Calculated properties

When neutral V_In (site 4 of 7) in In7As5Sb2 in #8 (pure-element reservoirs, 42-atom supercell) is calculated with r²SCAN+SOC (remark: doubtful: it includes the strain energy of another functional's geometry), the formation enthalpy is 2.45 eV.
When ordered MgSe0.5Te0.5 in #166 is calculated with DFT-LDA, the Debye temperature (elastic) is 346.6 K.
We ran r2SCAN meta-GGA on neutral Ga_Cu (8-fold site) in LaCu3Ga4 in #123 (pure-element reservoirs, 32-atom supercell) (remark: doubtful) and found that its formation enthalpy is 0.49 eV.
We ran CHGNet 0.3.0 (machine-learned potential) on the Mn2Ga2Si (0001) surface in #164 (d_slab = 10.0 Å) and found that its surface energy σ is 0.51 J/m2.